DFT results

Task: estimate the DFT-PBE result for carbon incorporated on the nitrogen sublattice (C_N) in InYAl2N4 (P-42m) (dopant: C, 25%).
Answer: M_tot per cell 1 μB and largest atomic spin magnetic moment 0.451 μB

Q: What does PBE+D3(BJ) give for a neutral missing boron atom (V_B) (site 2 of 2) in AlB5N6 (P31m) (36 atoms per supercell)?
A: The M_tot per cell is 3 μB and the largest atomic spin magnetic moment is 0.464 μB.